Crystal	Case	Theory	Remark	+1/0 trap level above the In0.5Ga0.5As valence band edge [eV]	Distance below the In0.5Ga0.5As CBM of the Fermi level at which charge states +1 and 0 have equal formation energy [eV]	+1/0 CTL referenced to the VBM of amorphous Al2O3 [eV]	Thermodynamic transition level (+1/0), energy below the conduction band minimum of amorphous Al2O3 [eV]
interstitial H atom near the interface of Al2O3 with In0.5Ga0.5As(110)	0.1 Å into the amorphous Al2O3 from interface 2, the lower (110) face of In0.5Ga0.5As against Al2O3, bonded to 1 As at charge +1, bonded to 1 As at charge -1	HSE06 hybrid DFT	one site in one model; one charge is only metastable; this method missed its lab check	1.38	-0.86	4.66	0.78